formula, symmetry, case, functional, remark, surface energy γ [J/m²]
CaAu2AgZn2, P-3m1, "(10-10) facet, 7.7 Å film", HSE06, doubtful: it includes the strain energy of another functional's geometry, 1.05